zircon-type HfSiO₄, Cu-on-Hf substitution, total spin moment of 3 μB in the 0 charge state and 2 μB in the -1 charge state / r2SCAN (remark: the same atoms are lower as another defect; the spin is unsure; this method missed its lab check) / (0/−1) charge transition level above the VBM 0.36 eV / (0/−1) charge transition level below the CBM 5.63 eV
rutile TiO₂, Co-on-Ti substitution, total spin moment of 2 μB in the +1 charge state and 1 μB in the 0 charge state / HSE06 (remark: one charge is never the lowest (negative U); the same atoms are lower as another defect; depends on the cell's size; the host itself traps this carrier about as well) / (+1/0) charge transition level above the VBM 0.49 eV / (+1/0) charge transition level below the CBM 2.93 eV
luzonite Ga₀.₇₅Al₀.₂₅As, Pb-on-Ga substitution, ordered alloy / G₀W₀@r2SCAN + r2SCAN relaxation energies (remark: spin-orbit coupling matters here, and is left out; a charge may not be stable; not converged with the cell's size; not checked against measurements) / (0/−1) charge transition level above the VBM 1.75 eV
ordered Ga₀.₁₂₅Al₀.₈₇₅N in Cm, #8, Pt interstitial defect, ordered alloy / DD-RSH-CAM (remark: a lower state may be missing; not converged with the cell's size; spin-orbit coupling matters here, and is left out; less sure for a partly filled d or f shell; a charge may not be stable; this method missed its lab check) / (0/−1) charge transition level above the VBM 5.28 eV / (0/−1) charge transition level below the CBM 0.71 eV
C substituting for Se beside an empty Se site in the other Se sublayer of an unsupported 2H-MoSe₂ monolayer / r2SCAN+rVV10 (remark: such values missed their lab check) / (+1/0) charge transition level above the VBM -0.22 eV / (+1/0) charge transition level below the CBM 1.79 eV / ε(+1/0) vs. vacuum -5.80 eV / (0/−1) charge transition level above the VBM 1.33 eV / (0/−1) charge transition level below the CBM 0.24 eV / ε(0/-1) vs. vacuum -4.25 eV
Al₇BN₈ in Cm, #8, Cd-on-B substitution, ordered alloy / HSE06 (remark: a charge may not be stable; the host's gap may be too narrow; not checked against measurements) / (+1/0) charge transition level above the VBM 0.00 eV / (+1/0) charge transition level below the CBM 5.04 eV / (0/−1) charge transition level above the VBM 0.66 eV / (0/−1) charge transition level below the CBM 4.38 eV
tetragonal perovskite BaTiO₃, K-on-Ba substitution / HSE06 (remark: the perfect host is probably unstable at 0 K; the host's gap is unsure; not checked against measurements) / (+1/−1) charge transition level above the VBM 0.56 eV / (+1/−1) charge transition level below the CBM 2.78 eV
rocksalt MgO, Pd-on-Mg substitution, total spin moment of 2 μB in the 0 charge state and 1 μB in the -1 charge state / DD-r2SCAN / (0/−1) charge transition level above the VBM 5.46 eV / (0/−1) charge transition level below the CBM 3.17 eV
beta-Si3N4 in P63/m, Ti on Si's site next to a vacancy of N, in its lowest form at each charge / HSE06 (remark: not checked against measurements) / (+1/0) charge transition level above the VBM 1.87 eV / d(ET − EV)/dp, +1/0 level 5 meV/GPa / pressure derivative of the (+1/0) level depth below the conduction-band minimum 9 meV/GPa
baddeleyite-type HfO₂, Mg-on-Hf substitution adjacent to a H interstitial defect, total spin moment of 1 μB in the 0 charge state and 0 μB in the -1 charge state / HISS (remark: one charge is never the lowest (negative U); this method missed its lab check) / (0/−1) charge transition level above the VBM 1.22 eV / (0/−1) charge transition level below the CBM 5.36 eV
tetragonal PbTiO₃ in P4mm, #99, Re-on-Ti substitution / HSE06 (remark: spin-orbit coupling matters here, and is left out; less sure for a partly filled d or f shell; the host's gap is unsure) / (+3/+2) charge transition level above the VBM 1.17 eV / (+3/+2) charge transition level below the CBM 1.95 eV / (+2/+1) charge transition level above the VBM 1.67 eV / (+2/+1) charge transition level below the CBM 1.45 eV / (+1/0) charge transition level above the VBM 1.94 eV / (+1/0) charge transition level below the CBM 1.18 eV
bixbyite In₂O₃, N-on-O substitution adjacent to a H interstitial defect, total magnetization (μB): 1 for q = +1, 0 for q = 0, metastable minimum for q = 0 / DD-r2SCAN (remark: one charge is never the lowest (negative U)) / (+1/0) charge transition level above the VBM 2.14 eV / (+1/0) charge transition level below the CBM 1.37 eV
zincblende CdTe in F4̄3m, #216, Cd vacancy adjacent to a H interstitial defect, minimum-energy configuration at every charge state / r2SCAN (remark: one charge would lose its carrier to a band; not checked against measurements) / (+1/−1) charge transition level above the VBM -0.02 eV / d(ET − EV)/dp, +1/-1 level -85 meV/GPa / pressure derivative of the (+1/-1) level depth below the conduction-band minimum 164 meV/GPa
ordered Sc₀.₁₂₅Al₀.₈₇₅N in Cm, #8, Au interstitial defect, ordered alloy / DD-RSH-CAM (remark: a lower state may be missing; spin-orbit coupling matters here, and is left out; less sure for a partly filled d or f shell; a charge may not be stable; the carriers may be the host's own; this method missed its lab check) / (+4/+3) charge transition level above the VBM 0.09 eV / (+4/+3) charge transition level below the CBM 5.91 eV
galena (PbS) in Fm-3m, Pt on Pb's site / r2SCAN+rVV10 with HSE06 band edges (remark: spin-orbit coupling matters here, and is left out; less sure for a partly filled d or f shell; a charge may not be stable; this method missed its lab check) / (+2/0) charge transition level above the VBM 0.13 eV / (+2/0) charge transition level below the CBM 0.67 eV
monoclinic As₂Se₃ in P2₁/c, #14, Nb-on-As substitution, site 4e (3 × Se, mean bond length 2.43 Å) / r2SCAN+rVV10 with HSE06 band edges (remark: less sure for a partly filled d or f shell; a charge may not be stable) / (0/−1) charge transition level above the VBM 1.26 eV / (0/−1) charge transition level below the CBM 0.73 eV / (−1/−2) charge transition level above the VBM 1.48 eV / (−1/−2) charge transition level below the CBM 0.51 eV